Crystal & Symmetry & System & Functional & Result \\
\hline
CuNi2AuIn2 & No. 65 & uniaxial strain ∥ [001]: +3% & PBEsol & volume 17.0 Å³/atom \\
NbIrSi & No. 216 & cell parameters taken from NbIrGe & r²SCAN & ν_VRH 0.298; longitudinal wave velocity of the polycrystalline aggregate 5.591 km s⁻¹; v_t (polycrystal) 2.999 km s⁻¹; Θ_D (elastic) 381.3 K \\